1. interstitial Cl in amorphous InGaZnO4 of low density (4.75 g/cm³), at a site where it rests at charge -1 as a chloride ion, with Cl bonded to In at 2.56 Å, In at 2.74 Å, Fermi level at the conduction band minimum, against ½Cl2: r2SCAN (remark: a learned potential made the glass; not checked against measurements; one site in one model) formation energy (charge -1) -1.89 eV
2. Mo(111) with adsorbed Mo(NO): r²SCAN+rVV10//rev-vdW-DF2 (remark: the same calculation in rev-vdW-DF2 missed its lab check; some starts fell apart, so it may be short-lived) formation energy (against Mo(s), NH3(g), H2O(g) and H2(g)) 1.24 eV
3. Ru(0001) with adsorbed CH: rev-vdW-DF2 (remark: this method missed its lab check) formation energy (against CH4(g) and H2(g)) 0.43 eV
4. Rh(211) with adsorbed SiF: rev-vdW-DF2 (remark: this method missed its lab check) formation energy (against HF(g), SiH4(g) and H2(g)) -3.89 eV